Q: What does r2SCAN give for the oxygen-oxygen pair (O_N–O_N) in c-BN (charge 0, Cs symmetry, atom: the defect's O with the shorter distance to its nearest B, with 3 B as neighbours)?
A: The highest local vibrational mode (LVM) frequency with only this atom allowed to move is 850 cm^-1, the Einstein wavenumber along the intermediate principal axis (all other atoms fixed) is 790 cm^-1 and the Einstein-oscillator wavenumber ν̃_E for one atom vibrating along its axis of smallest force constant in an otherwise rigid lattice is 471 cm^-1.

Task: estimate the HSE06 at r2SCAN's lattice result for the nitrogen-calcium pair (N_O–Ca_Al) in α-Al2O3 (charge 0, C1 symmetry, atom: the defect's N, with 1 O, 3 Al and 1 Ca as neighbours).
Answer: highest local vibrational mode (LVM) frequency with only this atom allowed to move 765 cm^-1

Q: What does r2SCAN give for Al on Hf's site next to C on O's site in HfZrO4 (Pc) (polar orthorhombic phase, Hf and Zr in alternate (001) planes, charge 0, at a 3-fold site of O, C1 symmetry, atom: the defect's Al, with 3 O and 1 C as neighbours)?
A: The highest local vibrational mode (LVM) frequency with only this atom allowed to move is 576 cm^-1, the Einstein wavenumber along the intermediate principal axis (all other atoms fixed) is 456 cm^-1 and the Einstein-oscillator wavenumber ν̃_E for one atom vibrating along its axis of smallest force constant in an otherwise rigid lattice is 335 cm^-1.

Q: What does r2SCAN give for a hydrogen interstitial defect (H_i) in cuprite Cu2O (charge +1, Cs symmetry, atom: the defect's H, with 1 O as neighbours) (remark: the structure may be metastable in r2SCAN)?
A: The highest local vibrational mode (LVM) frequency with only this atom allowed to move is 3326 cm^-1, the Einstein wavenumber along the intermediate principal axis (all other atoms fixed) is 860 cm^-1 and the Einstein-oscillator wavenumber ν̃_E for one atom vibrating along its axis of smallest force constant in an otherwise rigid lattice is 830 cm^-1.

Task: estimate the r2SCAN result for C on As's site next to C on As's site in cubic BAs (F-43m) (charge 0, Cs symmetry, atom: the defect's C with the longer distance to its nearest B, with 3 B as neighbours) (remark: the structure may be metastable in r2SCAN; a nearby empty level may soften the modes too much; further local modes may be missing).
Answer: highest local vibrational mode (LVM) frequency with only this atom allowed to move 734 cm^-1, Einstein wavenumber along the intermediate principal axis (all other atoms fixed) 725 cm^-1 and Einstein-oscillator wavenumber ν̃_E for one atom vibrating along its axis of smallest force constant in an otherwise rigid lattice 538 cm^-1

Task: estimate the r2SCAN result for the hydrogen-tantalum pair (H_i–Ta_Hf) in orthorhombic Hf1 O2 (Pca21, No. 29) (charge -2, C1 symmetry, atom: the defect's H, with 1 Ta, 3 O and 2 Hf as neighbours).
Answer: highest local vibrational mode (LVM) frequency with only this atom allowed to move 1892 cm^-1, Einstein wavenumber along the intermediate principal axis (all other atoms fixed) 1309 cm^-1 and Einstein-oscillator wavenumber ν̃_E for one atom vibrating along its axis of smallest force constant in an otherwise rigid lattice 843 cm^-1

Task: estimate the r2SCAN result for the nitrogen-magnesium pair (N_O–Mg_In) in c-In2O3 (charge +2, C1 symmetry, atom: the defect's N, with 1 O, 1 Mg and 2 In as neighbours).
Answer: highest local vibrational mode (LVM) frequency with only this atom allowed to move 1036 cm^-1, Einstein wavenumber along the intermediate principal axis (all other atoms fixed) 295 cm^-1 and Einstein-oscillator wavenumber ν̃_E for one atom vibrating along its axis of smallest force constant in an otherwise rigid lattice 235 cm^-1

Q: What does r2SCAN give for the oxygen-carbon pair (O_C–C_Si) in 3C-SiC (F-43m, No. 216) (3C polytype, charge +1, C3v symmetry, atom: the defect's O, with 3 Si as neighbours)?
A: The highest local vibrational mode (LVM) frequency with only this atom allowed to move is 502 cm^-1, the Einstein wavenumber along the intermediate principal axis (all other atoms fixed) is 499 cm^-1 and the Einstein-oscillator wavenumber ν̃_E for one atom vibrating along its axis of smallest force constant in an otherwise rigid lattice is 423 cm^-1.

Q: What does r2SCAN give for the nitrogen-boron pair (N_O–B_Mg) in rock-salt MgO (charge -2, C4v symmetry, atom: the defect's N, with 1 B and 5 Mg as neighbours)?
A: The highest local vibrational mode (LVM) frequency with only this atom allowed to move is 1055 cm^-1, the Einstein wavenumber along the intermediate principal axis (all other atoms fixed) is 440 cm^-1 and the Einstein-oscillator wavenumber ν̃_E for one atom vibrating along its axis of smallest force constant in an otherwise rigid lattice is 440 cm^-1.

Q: What does r2SCAN give for Be on In's site next to O on P's site in zinc-blende InP (F-43m) (charge +2, Cs symmetry, atom: the defect's O, with 1 Be and 1 P as neighbours)?
A: The highest local vibrational mode (LVM) frequency with only this atom allowed to move is 845 cm^-1, the Einstein wavenumber along the intermediate principal axis (all other atoms fixed) is 364 cm^-1 and the Einstein-oscillator wavenumber ν̃_E for one atom vibrating along its axis of smallest force constant in an otherwise rigid lattice is 190 cm^-1.

Task: estimate the r2SCAN result for the iron-beryllium pair (Fe_Ga–Be_Ga) in beta-Ga2O3 (charge +1, at a 4-fold site of Ga and a 6-fold site of Ga, C1 symmetry, atom: the defect's Be, with 3 O as neighbours).
Answer: highest local vibrational mode (LVM) frequency with only this atom allowed to move 807 cm^-1, Einstein wavenumber along the intermediate principal axis (all other atoms fixed) 742 cm^-1 and Einstein-oscillator wavenumber ν̃_E for one atom vibrating along its axis of smallest force constant in an otherwise rigid lattice 397 cm^-1

Q: What does r2SCAN give for Sn on Si's site next to interstitial C in diamond cubic Si (Fd-3m) (charge -1, Cs symmetry, atom: the defect's C, with 3 Si as neighbours) (remark: the defect has a further local mode, which wasn't calculated)?
A: The highest local vibrational mode (LVM) frequency with only this atom allowed to move is 945 cm^-1, the Einstein wavenumber along the intermediate principal axis (all other atoms fixed) is 756 cm^-1 and the Einstein-oscillator wavenumber ν̃_E for one atom vibrating along its axis of smallest force constant in an otherwise rigid lattice is 210 cm^-1.

Q: What does HSE06 at r2SCAN's lattice give for the tin-fluorine pair (Sn_Ga–F_N) in wurtzite GaN (charge +1, C1 but nearly Cs symmetry, atom: the defect's F, with 3 Ga as neighbours)?
A: The highest local vibrational mode (LVM) frequency with only this atom allowed to move is 327 cm^-1.

Q: What does r2SCAN give for N on Se's site next to P on Se's site in 2H-WSe2 (P63/mmc) (2H polytype, at the measured lattice, charge 0, C1 symmetry, atom: the defect's N, with 3 W as neighbours)?
A: The highest local vibrational mode (LVM) frequency with only this atom allowed to move is 599 cm^-1, the Einstein wavenumber along the intermediate principal axis (all other atoms fixed) is 582 cm^-1 and the Einstein-oscillator wavenumber ν̃_E for one atom vibrating along its axis of smallest force constant in an otherwise rigid lattice is 557 cm^-1.

Task: estimate the r2SCAN result for the beryllium-beryllium pair (Be_Al–Be_Al) in wurtzite AlN (P63mc, No. 186) (charge -1, Cs symmetry, atom: the defect's Be with the shorter distance to its nearest N, with 3 N as neighbours).
Answer: highest local vibrational mode (LVM) frequency with only this atom allowed to move 649 cm^-1, Einstein wavenumber along the intermediate principal axis (all other atoms fixed) 625 cm^-1 and Einstein-oscillator wavenumber ν̃_E for one atom vibrating along its axis of smallest force constant in an otherwise rigid lattice 454 cm^-1

Q: What does r2SCAN give for the silicon-magnesium pair (Si_Ga–Mg_Ga) in zinc-blende GaP (charge 0, Cs symmetry, atom: the defect's Si, with 4 P as neighbours)?
A: The highest local vibrational mode (LVM) frequency with only this atom allowed to move is 387 cm^-1, the Einstein wavenumber along the intermediate principal axis (all other atoms fixed) is 370 cm^-1 and the Einstein-oscillator wavenumber ν̃_E for one atom vibrating along its axis of smallest force constant in an otherwise rigid lattice is 362 cm^-1.

Task: estimate the HSE06 at r2SCAN's lattice result for a silicon dopant on an aluminum site (Si_Al) in rhombohedral perovskite LaAlO3 (charge +1, S6 symmetry, atom: the defect's Si, with 6 O as neighbours).
Answer: highest local vibrational mode (LVM) frequency with only this atom allowed to move 492 cm^-1

Task: estimate the r2SCAN result for a nitrogen dopant on a sulfur site (N_S) in cubic ZnS (charge -1, Td symmetry, atom: the defect's N, with 4 Zn as neighbours).
Answer: highest local vibrational mode (LVM) frequency with only this atom allowed to move 544 cm^-1, Einstein wavenumber along the intermediate principal axis (all other atoms fixed) 544 cm^-1 and Einstein-oscillator wavenumber ν̃_E for one atom vibrating along its axis of smallest force constant in an otherwise rigid lattice 543 cm^-1

Task: estimate the r2SCAN result for Al on La's site next to Hf on La's site in hexagonal La2O3 (P-3m1) (charge +1, C1 but nearly Cs symmetry, atom: the defect's Al, with 4 O as neighbours).
Answer: highest local vibrational mode (LVM) frequency with only this atom allowed to move 526 cm^-1, Einstein wavenumber along the intermediate principal axis (all other atoms fixed) 479 cm^-1 and Einstein-oscillator wavenumber ν̃_E for one atom vibrating along its axis of smallest force constant in an otherwise rigid lattice 443 cm^-1

Task: estimate the r2SCAN result for the hydrogen-hydrogen pair (H_i–H_i) in zinc-blende AlAs (F-43m, No. 216) (charge 0, nearly D2d symmetry, atom: the other of the defect's two H, with 1 H as neighbours).
Answer: highest local vibrational mode (LVM) frequency with only this atom allowed to move 2819 cm^-1, Einstein wavenumber along the intermediate principal axis (all other atoms fixed) 658 cm^-1 and Einstein-oscillator wavenumber ν̃_E for one atom vibrating along its axis of smallest force constant in an otherwise rigid lattice 314 cm^-1

Task: estimate the r2SCAN result for the silicon-aluminum pair (Si_Y–Al_Y) in cubic Y2O3 (Ia-3, No. 206) (charge +1, C1 symmetry, atom: the defect's Al, with 5 O as neighbours).
Answer: highest local vibrational mode (LVM) frequency with only this atom allowed to move 448 cm^-1, Einstein wavenumber along the intermediate principal axis (all other atoms fixed) 410 cm^-1 and Einstein-oscillator wavenumber ν̃_E for one atom vibrating along its axis of smallest force constant in an otherwise rigid lattice 303 cm^-1

Task: estimate the r2SCAN result for S on C's site next to interstitial C in C (Fd-3m) (charge +2, C1 symmetry, atom: the defect's C, with 3 C and 1 S as neighbours).
Answer: highest local vibrational mode (LVM) frequency with only this atom allowed to move 1454 cm^-1, Einstein wavenumber along the intermediate principal axis (all other atoms fixed) 1032 cm^-1 and Einstein-oscillator wavenumber ν̃_E for one atom vibrating along its axis of smallest force constant in an otherwise rigid lattice 839 cm^-1

Task: estimate the r2SCAN result for Al on Ge's site next to Bi on Ge's site in diamond-cubic Ge (Fd-3m) (at the measured lattice, charge 0, C3v symmetry, atom: the defect's Al, with 3 Ge and 1 Bi as neighbours).
Answer: highest local vibrational mode (LVM) frequency with only this atom allowed to move 356 cm^-1, Einstein wavenumber along the intermediate principal axis (all other atoms fixed) 355 cm^-1 and Einstein-oscillator wavenumber ν̃_E for one atom vibrating along its axis of smallest force constant in an otherwise rigid lattice 294 cm^-1

Q: What does r2SCAN give for the lanthanum-boron pair (La_Hf–B_Si) in hafnon (HfSiO4) (charge -1, Cs symmetry, atom: the defect's B, with 4 O as neighbours)?
A: The highest local vibrational mode (LVM) frequency with only this atom allowed to move is 870 cm^-1, the Einstein wavenumber along the intermediate principal axis (all other atoms fixed) is 794 cm^-1 and the Einstein-oscillator wavenumber ν̃_E for one atom vibrating along its axis of smallest force constant in an otherwise rigid lattice is 671 cm^-1.